Ag$_{3}$Pt$_{2}$Hf$_{3}$ (P$\bar{6}$2m) | MACE-MPA-0 (machine-learned potential) | cell volume per atom 19.3 Å³/atom
Cd6Sn2S4TeSe3 (Fmm2) | DFT (r2SCAN) | cell volume per atom 23.3 Å³/atom